| Formula | Case | Theory | Remark | Electronic energy of the transition state relative to the separated reactants (Ge-F forms and Ge-Si breaks) [kJ/mol] |
|---|---|---|---|---|
| Ge–Si bond cleavage in GeH₂(SiH₃)-SiH₃ (a cluster model of SiGe) by F⁻ in aqueous solution | no further explicit waters, etchant at 1 mol/L, direct path with no adduct | ωB97M-V/SMD//B3LYP-D4 | this method missed its lab check; no saddle was found, so a constrained structure stands in for it; with so few waters the separated reactants lie too high, so the etchant seems too reactive | 79.9 |